DFT results

Q: What does DFT (r2SCAN) give for tetragonal Ti<sub>2</sub>VN<sub>3</sub> (titanium vanadium nitride) in I4/mmm (nonmagnetic calculation)?
A: The crystal density is 5.67 g/cm^3, the cohesion energy is 6.42 eV atom⁻¹ and the electronic density of states at the Fermi level N(E<sub>F</sub>) is 0.498 per eV per atom.

Task: estimate the r2SCAN+rVV10 result for Cu3MoI3Cl3 in R-3.
Answer: crystal density 4.62 g/cm^3, energy above the lowest-energy combination of other phases 147 meV per atom and cohesion energy 3.14 eV atom⁻¹

Task: estimate the hybrid DFT (HSE06) result for CaO4H4(O2) in P-1.
Answer: computed direct band gap 5.29 eV

Q: What does r2SCAN+rVV10 give for tetragonal intermetallic ZrNb<sub>4</sub> in P4/nmm?
A: The crystal density is 8.15 g/cm^3, the cohesion energy is 6.58 eV atom⁻¹ and the electronic density of states at the Fermi level N(E<sub>F</sub>) is 1.398 per eV per atom.

Q: What does DFT (r2SCAN) give for orthorhombic MnP<sub>2</sub> (manganese diphosphide) in Pnnm?
A: The crystal density is 4.77 g/cm^3, the energy above the lowest-energy combination of other phases is 45 meV per atom, the cohesion energy is 3.73 eV atom⁻¹ and the electronic density of states at the Fermi level N(E<sub>F</sub>) is 0.31 per eV per atom.

Task: estimate the DFT (r2SCAN) result for orthorhombic intermetallic YScPt<sub>2</sub> in Pmn2<sub>1</sub>.
Answer: magnetic moment per atom 0.00 μB per atom

Q: What does DFT (r2SCAN) give for orthorhombic intermetallic PdTl<sub>2</sub>Pb in Cmce?
A: The magnetic moment per atom is 0.00 μB per atom.

Q: What does DFT (r2SCAN) give for cubic intermetallic FeBe<sub>4</sub>Al in F-43m?
A: The magnetic moment per atom is 0.00 μB per atom.

Q: What does r2SCAN+rVV10 give for orthorhombic CaPd<sub>3</sub>P (calcium palladium phosphide) in Aea2?
A: The average volume per atom is 17.6 Å³/atom.

Task: estimate the r2SCAN+rVV10 result for KCuZnTe2 in I-4m2.
Answer: magnetic moment per atom 0.00 μB per atom

Q: What does DFT (r2SCAN) give for hexagonal intermetallic LaRhIn in P-62m?
A: The magnetic moment per atom is 0.00 μB per atom.

Task: estimate the DFT (r2SCAN) result for monoclinic Pb<sub>3</sub>HgBr<sub>6</sub> (lead mercury bromide) in P2<sub>1</sub>/m.
Answer: magnetic moment per atom 0.00 μB per atom

Task: estimate the hybrid DFT (HSE06) result for trigonal Cs<sub>3</sub>La<sub>2</sub>Cl<sub>9</sub> (cesium lanthanum chloride) in P-3m1.
Answer: computed direct band gap 5.92 eV

Task: estimate the r2SCAN+rVV10 result for orthorhombic RbTlNi<sub>3</sub>S<sub>4</sub> (rubidium thallium nickel sulfide) in Fmm2.
Answer: E<sub>form</sub> -0.68 eV atom⁻¹

Task: estimate the DFT (r2SCAN) result for orthorhombic intermetallic LuThPt<sub>2</sub> in Pmmn.
Answer: average volume per atom 22.8 Å³/atom

Task: estimate the DFT (r2SCAN) result for orthorhombic Au<sub>2</sub>O<sub>3</sub> (gold(III) oxide) in Fdd2.
Answer: E<sub>form</sub> -0.14 eV atom⁻¹
Experimentally, it has a formation enthalpy of -3 kcal/mol.

Q: What does DFT (PBE) give for trigonal TaMoCN in P3m1?
A: The E<sub>form</sub> is -0.56 eV atom⁻¹.

Q: What does DFT (r2SCAN) give for tetragonal intermetallic Zr<sub>2</sub>Pt<sub>2</sub>Pb in P4<sub>2</sub>/mnm (nonmagnetic calculation)?
A: The crystal density is 13.04 g/cm^3, the cohesion energy is 6.06 eV atom⁻¹ and the electronic density of states at the Fermi level N(E<sub>F</sub>) is 0.482 per eV per atom.

Task: estimate the DFT (r2SCAN) result for MnOs in Pm-3m (no spin).
Answer: E<sub>form</sub> 0.60 eV atom⁻¹

Task: estimate the r2SCAN+U result for NiAc2TcO6 in P21/c.
Answer: crystal density 9.02 g/cm^3

Task: estimate the DFT (r2SCAN) result for orthorhombic VMo<sub>3</sub>Ni<sub>2</sub>B<sub>4</sub> (vanadium molybdenum nickel boride) in Pmm2.
Answer: E<sub>form</sub> -0.56 eV atom⁻¹

Task: estimate the DFT (PBEsol) result for trigonal intermetallic CoOsIr<sub>2</sub> in P-3m1.
Answer: crystal density 19.84 g/cm^3 and electronic density of states at the Fermi level N(E<sub>F</sub>) 1.06 per eV per atom

Q: What does hybrid DFT (HSE06) give for tetragonal V<sub>3</sub>O<sub>6</sub>(AsO<sub>4</sub>) in P-4m2?
A: The computed band gap E<sub>g</sub> is 3.03 eV.

Task: estimate the r2SCAN+U result for monoclinic ZnVP<sub>2</sub>O<sub>7</sub> in P2<sub>1</sub>/c.
Answer: magnetic moment per atom 0.00 μB per atom